With DFT (r2SCAN), we obtain for the AgHgSI(010) surface (P212121, No. 19) (11.3 Å thick film) an ionization potential (IP) of 6.10 eV. With BLYP, we obtain for the Cs2TeCl4Br2(100) surface (I4/mmm, No. 139) (15.1 Å thick film) an ionization potential (IP) of 6.11 eV. Calculations on the (010) surface of HgZnS2 (Cm) (3.9 Å film) with DFT-PBEsol yield an ionization potential (IP) of 5.77 eV. Calculations on the AgCdInS3(010) surface (Cm, No. 8) (6.1 Å thick film) with HISS yield an ionization potential (IP) of 6.62 eV. With DFT (r2SCAN), we obtain for the lithium cadmium borate(110) surface (P-1, No. 2) (13.1 Å thick film) an ionization potential (IP) of 5.39 eV. With DFT (LDA), we obtain for the ScBiO3(100) surface (Pnma, No. 62) (8.8 Å thick film) an ionization potential (IP) of 5.92 eV. With HISS, we obtain for a neutral Ga vacancy defect (site 1 of 3) in a sheet of ordered In0.25Ga0.75Se (calculated in a cell of 32 atoms) an ionization potential (IP) of 6.31 eV. Calculations on the ordered Ga0.6Al0.4P0.8Sb0.2(010) surface (Cm, No. 8) (7.9 Å thick film) with DFT (LDA) yield an ionization potential (IP) of 5.40 eV. With DFT-PBEsol, we obtain for the BaSrCdAs2(110) surface (Cmc21, No. 36) (8.7 Å thick film) an ionization potential (IP) of 2.91 eV. With SG4, we obtain for the (110) surface of Ac2Cu2O5 (C2/m) (7.8 Å film) an ionization potential (IP) of 3.26 eV. With v2-sregTM, we obtain for a film, in (100) orientation, of TlInSe (ca. 11 Å thick, in the ordered crystal's own setting, outermost Tl sites occupied by Cs) an ionization potential (IP) of 2.20 eV. With N12-SX, we obtain for the Sc6TeO12(10-11) surface (R-3, No. 148) (11.8 Å thick film) an ionization potential (IP) of 7.15 eV. Calculations on an isolated sheet of Sn3Se3S (P21/m, No. 11) (1 layer thick) with hybrid DFT (HSE06) yield an ionization potential (IP) of 5.16 eV. Calculations on the (001) surface of Rb2CdF4 (I4/mmm) (6.9 Å film) with TASK yield an ionization potential (IP) of 5.63 eV. Calculations on an isolated sheet of ordered Sn0.75Ge0.25S0.25Se1.75 (Cm, No. 8) (1 layer thick) with HISS (remark: doubtful) yield an ionization potential (IP) of 6.72 eV. With DFT (r2SCAN), we obtain for a film, in (11-20) orientation, of V3PO7 (with a thickness of about 8 Å, orientation given in the ordered crystal's own axes) an ionization potential (IP) of 4.42 eV. Calculations on the (11-20) surface of CaMg2AsSb (P3m1) (11.2 Å film) with hybrid DFT (HSE06) yield an ionization potential (IP) of 4.72 eV. With EV93, we obtain for the (100) surface of BeCd3S4 (I-42m) (14.0 Å film) an ionization potential (IP) of 5.80 eV. With rSCAN, we obtain for an isolated sheet of ordered WSe1.5Te0.5 (remark: doubtful) an ionization potential (IP) of 5.30 eV. With DFT-PBEsol, we obtain for the YBiO4(010) surface (C2/c, No. 15) (5.5 Å thick film) an ionization potential (IP) of 6.92 eV. With r2SCAN+SOC, we obtain for the hexagonal potassium bismuthide(0001) surface (P63/mmc, No. 194) (21.7 Å thick film) an ionization potential (IP) of 2.15 eV. Calculations on the CaMnF6(010) surface (C2/m, No. 12) (11.4 Å thick film) with DFT (LDA) yield an ionization potential (IP) of 7.48 eV. Calculations on the PbSn4S5(100) surface (I4, No. 79) (9.1 Å thick film) with hybrid DFT (HSE06) yield an ionization potential (IP) of 4.95 eV. Calculations on the CsMgTlCl6(11-20) surface (P312, No. 149) (13.3 Å thick film) with DFT (LDA) yield an ionization potential (IP) of 7.05 eV. With DFT-PBEsol, we obtain for the ordered Mg0.25Cd0.25Hg0.5Te(11-20) surface (R3m, No. 160) (4.6 Å thick film) an ionization potential (IP) of 5.28 eV. Calculations on a film, in (010) orientation, of strontium tungstate (ca. 12 Å thick, in the ordered crystal's own setting, outermost O sites occupied by S) with DFT (LDA) yield an ionization potential (IP) of 6.48 eV. With sX-LDA, we obtain for the calcium nitride(10-10) surface (R-3c, No. 167) (3.5 Å thick film) an ionization potential (IP) of 2.63 eV. Calculations on an isolated sheet of V2CdBr6 (C2/m, No. 12) (2-layer) with DFT (LDA) (remark: not the ground state) yield an ionization potential (IP) of 4.76 eV. Calculations on an isolated sheet of Sr2SnI6 (C2/m, No. 12) (1 layer thick) with HISS+SOC yield an ionization potential (IP) of 6.77 eV. Calculations on an isolated sheet of HfSeH2 (R-3m, No. 166) (3-layer) with HSE12s+SOC yield an ionization potential (IP) of 6.01 eV. Calculations on the CuHg2BS4(100) surface (I-4, No. 82) (13.6 Å thick film) with SCAN+rVV10 yield an ionization potential (IP) of 5.84 eV. With DFT (r2SCAN), we obtain for the AlB2As3(100) surface (I-4m2, No. 119) (3.5 Å thick film) an ionization potential (IP) of 4.82 eV.